compound & symmetry & system & functional & remark & result & observed \\
\hline
lead(II) oxide & Ibam, #72 & - & r2SCAN+rVV10 & - & density 9.58 g/cm³; energy above competing phases 9 meV/atom; cohesive energy 4.24 eV/atom & PbO (phase not stated): density = 9.12 g/cm³ (295 K), cohesive energy = 662 kJ/mol (heats of formation) \\
BiRuTaO$_7$ & P6$_3$mc, #186 & - & r2SCAN+rVV10 & - & density 7.15 g/cm³; energy above competing phases 191 meV/atom; cohesive energy 5.43 eV/atom & - \\
InGaS$_3$ & P6$_1$, #169 & - & the Wannier-Mott model (on r2SCAN's masses and permittivity) & by the Wannier-Mott model & calculated binding energy of the exciton that the optical gap counts 0.10 eV & - \\
Ga$_5$Ge$_2$ & C2/m, #12 & - & r2SCAN & - & density 5.02 g/cm³; energy above competing phases 27 meV/atom; cohesive energy 3.11 eV/atom; states at Fermi level 0.00 per eV per atom & - \\
Ga$_2$IrO$_6$ & P321, #150 & - & r2SCAN & - & bulk modulus 204 GPa & - \\
PdBe$_2$ & Fd-3m, #227 & - & PBEsol & - & energy of formation -0.42 eV/atom & - \\
Mn$_8$Cu$_3$Ga$_5$ & P4/mmm, #123 & - & r2SCAN & - & density 7.38 g/cm³; energy above competing phases 28 meV/atom; cohesive energy 3.40 eV/atom; states at Fermi level 0.28 per eV per atom & - \\
wurtzite-stannite copper magnesium tin sulfide & - & - & r2SCAN+rVV10 & - & shear modulus 25 GPa; Young's modulus 68 GPa & - \\
antimony arsenide & R-3m, #166 & - & r2SCAN+D4 & - & bulk modulus 30 GPa & - \\
Al2GeS & I-42d & (001) surface & r2SCAN & - & surface energy 0.98 J/m2 & - \\
Ba$_2$MoO$_4$ & Immm, #71 & - & r2SCAN+U & the magnetic order is undecided & largest atomic moment 1.08 μB; magnetisation 0.00 T; size of the spin polarisation at Fermi level 0.00 % & - \\
Zr$_2$(CN$_2$)N$_2$ & P6$_3$/mmc, #194 & - & the RPA on formation and cohesion (on r2SCAN's orbitals) & from hcp Zr & formation energy by the RPA -1.10 eV per atom & - \\